r2SCAN+rVV10 gives tetragonal YIn$_{2}$Sn [P4/mmm, No. 123] a formation energy of -0.53 eV per atom.